First-principles data

According to LDA, BBr3 (P63/m) (under 8 GPa pressure) has an elastic constant C33 of 89.34 GPa, an elastic constant C44 of 17.71 GPa and a Poisson's ratio (Hill average) of 0.291.
At the r²SCAN+rVV10 level, SiSb4Te7 (P-3m1) shows an elastic constant C33 of 35.79 GPa, an elastic constant C44 of 22.25 GPa and a Poisson's ratio (Hill average) of 0.218.
According to r²SCAN, Ga4P3Bi (I-42m) has an elastic constant C33 of 114.7 GPa, an elastic constant C44 of 59.55 GPa, a Poisson's ratio (Hill average) of 0.231, a longitudinal speed of sound in a polycrystal of 5.031 km/s, a transverse speed of sound in a polycrystal of 2.975 km/s and an elastic Debye temperature of 346.8 K.
According to PBEsol, Pd8MoV (P4/m) (same cell size and shape as VMoNi8) has an elastic constant C33 of 906.0 GPa, an elastic constant C44 of 343.0 GPa, a Poisson's ratio (Hill average) of 0.360, a longitudinal speed of sound in a polycrystal of 8.271 km/s, a transverse speed of sound in a polycrystal of 3.866 km/s and an elastic Debye temperature of 583.4 K.
According to PBEsol, MoLu2O6 (I-42m) has an elastic constant C33 of 229.2 GPa, an elastic constant C44 of 38.48 GPa, a Poisson's ratio (Hill average) of 0.354, a longitudinal speed of sound in a polycrystal of 5.207 km/s, a transverse speed of sound in a polycrystal of 2.476 km/s and an elastic Debye temperature of 349.1 K.
At the r²SCAN level, CdBa2S3 (P-3m1) shows an elastic constant C33 of 79.35 GPa, an elastic constant C44 of 25.44 GPa, a Poisson's ratio (Hill average) of 0.381, a longitudinal speed of sound in a polycrystal of 3.870 km/s, a transverse speed of sound in a polycrystal of 1.699 km/s and an elastic Debye temperature of 187.7 K.
At the r²SCAN level, InScY2N (P4/mmm) shows an elastic constant C33 of 183.9 GPa, an elastic constant C44 of 80.24 GPa, a Poisson's ratio (Hill average) of 0.201, a longitudinal speed of sound in a polycrystal of 5.887 km/s, a transverse speed of sound in a polycrystal of 3.601 km/s and an elastic Debye temperature of 430.4 K.
At the LDA level, Al2HgTe4 (P-42m) shows an elastic constant C33 of 49.89 GPa, an elastic constant C44 of 21.29 GPa, a Poisson's ratio (Hill average) of 0.296, a longitudinal speed of sound in a polycrystal of 3.213 km/s, a transverse speed of sound in a polycrystal of 1.730 km/s and an elastic Debye temperature of 183.8 K.